Compound & Symmetry & System & Theory & Remark & Result \\
\hline
tetragonal HfZrRu$_{2}$Sb$_{2}$ & P$\bar{4}$m2 & uniaxial strain ε = +2.4% along [110] & vdW-DF3-opt1 & - & volume 20.7 Å³/atom \\
monoclinic Ti$_{4}$Co$_{7}$Ni & P2/m & pressurized to 5 GPa & EAM (force field) & - & volume 12.7 Å³/atom \\
Ba2CaB2O6 & R-3m & - & PET-OMAD-S (machine-learned potential) & without LO-TO splitting & highest Γ-point phonon frequency 1200 cm-1 \\
tetragonal Y$_{2}$AuIn & P4/mmm & - & PET-OMAD-S (machine-learned potential) & - & elastic tensor component C$_{44}$ 42.27 GPa; ν (Hill average) 0.322; longitudinal sound speed in the polycrystalline material 3.576 km s⁻¹; transverse elastic wave velocity in the polycrystal 1.834 km s⁻¹; elastic-constant Debye temperature T$_{D}$ 212.2 K \\